First-principles data

A surface Zr atom (bonded to 6 O, and to Br of the adsorbate; 1.5 Å below the adsorbate-free surface's top heavy atom; one of 2 alike) beside intact adsorbed HfBr4 on (1̄11)-oriented monoclinic ZrO₂ after surface hydroxylation (4.5 × 10¹⁴ OH/cm² in bridging sites) (θ = 0.75 nm⁻²) was studied in r2SCAN ΔSCF on r2SCAN+rVV10 geometries (remark: its lab check passed, but had no case like this; a bond of the surface opens; less sure for a transition metal in a compound), where its XPS chemical shift of Zr 3d5/2 from the substrate component equals 0.11 eV, its initial-state contribution to the Zr 3d5/2 core-level shift relative to the substrate peak equals 0.12 eV and its Zr 3d5/2 final-state shift vs. the substrate line equals -0.01 eV.